## EuGd2Te4 in P2/m, temperature: 300, mass of: Eu, mass: 40.1
Boltzmann equation in the hybrid HSE06, with Eu's mass set to 40.1 results
average phonon linewidth-to-frequency ratio at 300 K from the HSE06 Boltzmann transport equation with the mass of one element altered: 1.40 %
relative coherence contribution to the lattice thermal conductivity at 300 K (BTE, HSE06, mass of one element modified): 3.10 %
4ph share of the total scattering rate of heat-carrying phonons at 300 K (HSE06 phonon BTE, mass substitution on one element): 8.3 %
phonon mean free path at 50% cumulative lattice thermal conductivity at 300 K (BTE, HSE06, one element's mass changed): 22.7 nm